Computed values

KLiRu2O8 in C2/m by r²SCAN -> mean spins with what they induce (Ru) 1 μB
orthorhombic ordered TiI0.5Cl2.5 in Amm2 by r2SCAN+U+rVV10 -> mean spins with what they induce (Ti) 1 μB
orthorhombic C4H8Cl3MnN in Cmc2_1 by r²SCAN -> mean spins with what they induce (Mn) 4.97 μB
tetragonal BaNiS2 in P4/nmm by r²SCAN -> mean spins with what they induce (Ni) 1.37 μB
triclinic Tl2InVF6 in P-1 by r2SCAN+U -> mean spins with what they induce (V) 2 μB
tetragonal GdYZn2As2O2 in P4mm by r²SCAN -> mean spins with what they induce (Gd) 7 μB
Ag2P3O9 in P63/mcm by r²SCAN -> mean spins with what they induce (Ag) 0.50 μB
triclinic Ba2SmMoO6 in P-1 by r2SCAN+U -> mean spins with what they induce (Mo) 1 μB